orthorhombic Mn1 Na3 O1 S3 [No. 36] / r²SCAN / electron effective mass along b: 1.6 m0 / conduction-band effective mass along a: 1.9 m0 / effective electron mass in the c direction: 2.4 m0
K2TlSmI6 [R3] / r²SCAN+rVV10 / electron effective mass in the ab plane: 1.2 m0 / effective electron mass in the c direction: 1.1 m0
orthorhombic In2 Mn1 O8 Te1 [No. 65] / r²SCAN+U / effective electron mass in the c direction: 2.3 m0 / conduction-band effective mass along a: 9.3 m0 / electron effective mass along b: 13 m0
Nd(NH2SO3)3·2H2O [P-1] / r²SCAN+rVV10 / electron mass 19° off the a-axis: 2.2 m0 / conduction-band effective mass 13° off the ac-plane normal: 2.4 m0 / electron effective mass at 23° from c*: 3.5 m0
monoclinic Cl6 Ti1 Tl3 [No. 14] / r²SCAN+U+rVV10 / electron effective mass me* at 20° to [101]: 6.6 m0 / electron effective mass along b: 6.8 m0 / electron effective mass me* at 14° to [101̄]: 8.9 m0
rhombohedral Br8 In3 Na3 Pb1 [No. 166] / r²SCAN+rVV10 / electron effective mass in the ab plane: 0.59 m0 / effective electron mass in the c direction: 0.51 m0
triclinic B6 O16 Si2 Sr3 [No. 2] / r²SCAN / electron effective mass me* at 9° to [101̄]: 0.49 m0 / electron effective mass me* at 20° to [111]: 0.56 m0 / electron effective mass me* at 22° to [11̄0]: 0.59 m0
In2SnSe5 [P1] / r²SCAN+rVV10 / electron mass 15° off the a-axis: 0.18 m0 / electron effective mass at 13° from c*: 0.19 m0 / electron effective mass me* at 23° to [11̄0]: 0.31 m0